## AlN, gadolinium dopant on an aluminum site (GdAl)
HSE06 hybrid DFT results
full width at half maximum of the emission band at room temperature for electron capture at charge +1: 0.59 eV

## amorphous InGaZnO4 (cooled at 270 K/ps), O atom (bonded to 3 In and 1 Zn; 3.40 Å from the defect) at interstitial H (charge -1; as H on metal; nearest metals In at 1.8 Å, Zn at 2.0 Å, Zn at 2.5 Å, Ga at 3.2 Å and Zn at 3.2 Å)
LAK on r²SCAN geometries results
remark: such values missed their lab check; a learned potential made the glass; usually not the lowest form at this charge; includes a lasting rearrangement of the glass
¹⁷O NMR quadrupolar coupling parameter C_Q: 2.61 MHz

## the gas-phase ion-pair formation e⁻ + GeS → Ge⁺ + S⁻ + e⁻
B2GP-PLYP-D3(BJ)//ωB97X-D3(BJ) results
remark: not checked against measurements
thermochemical threshold Eth(0 K): 11.32 eV

## α-Ti (P63/mmc), Ge on Ti's site next to a vacancy of Ti, in the lowest form on its migration path
RPBE results
m_loc (solute): 0.0 μ_B
change in total magnetic moment due to the defect: 0.0 μ_B

## an isolated pair of neutral Ca and Cu atoms, lowest electronic state found, head-on collision, by centre-of-mass energy
scalar-relativistic Hartree-Fock results
remark: not checked against measurements
distance of closest approach at 3000 eV: 0.3437 Å

## SiCl4 on unpassivated, bare Ru(0001), coverage 0.99 per nm², reacted: split into SiCl3 (on Ru) and Cl (on Ru), 1 Si-Cl bond opened
vdW-DF2 results
remark: the same calculation in r2SCAN+rVV10 missed its lab check; other products may be lower
reaction energy for chemisorption from the gas, with reaction at the surface (negative = exothermic): -2.02 eV

## monoclinic HfO2, nickel at an interstitial site (Ni(i)), charge 0, atom: O with 1 Ni at 1.87 Å and 3 Hf at 2.09 to 2.21 Å, 1.9 Å from the defect
r2SCAN meta-GGA results
ground-state partial charge on oxygen from Bader analysis: -1.26 e
change in O Bader charge relative to the perfect crystal: 0.04 e

## SnO2 (rutile, P4₂/mnm, clean (110) surface), reaction Sn* + 2 BF3(g) → [2 B in Sn's place, with 2 F adsorbed]* + SnF4(g) at a top Sn atom (originally bonded to 5 O), periodic surface cell, 1.29 nm² in area
HSE06-D3(BJ)//r²SCAN+rVV10 results
remark: not checked against measurements; sensitive to the slab's thickness; the new atom lies far from the old one's site
energy change of the conversion reaction: 1.30 eV